First-principles data

Calculations on the 180° DW on (010) in o-ZrO2 (Pca21) (Pbca-like wall (tetragonal pattern reversed, polar layers in register), -2% biaxial strain across the polar axis) with LDA on r2SCAN+rVV10 geometries (remark: not checked against measurements) yield an EDW of -56.7 mJ/m² and a wall-migration barrier for the entire wall advancing one step, each O staying in its own cation tetrahedron of 352.0 mJ/m².
Calculations on the 180° DW on (010) in o-HfO2 (Pca21) (no reversal of the tetragonal pattern, polar layers displaced by half a cell, a strained 0% and b strained -1.5% in the plane normal to the polar axis) with DFT-r2SCAN (remark: not checked against measurements) yield an EDW of 418.6 mJ/m², a wall-migration barrier for the entire wall advancing one step, each O staying in its own cation tetrahedron of 58.4 mJ/m² and a polarisation jump ΔP across the wall, oxygen not leaving its cation tetrahedron of 109.1 μC/cm².